Pt2Zn (No. 139) / r²SCAN / permittivity at 633 nm (ε1): -8.4 / permittivity at 633 nm (ε2): 17
Y6SbS4 (No. 63) / r²SCAN / permittivity at 633 nm (ε1): -3.6 / permittivity at 633 nm (ε2): 8.1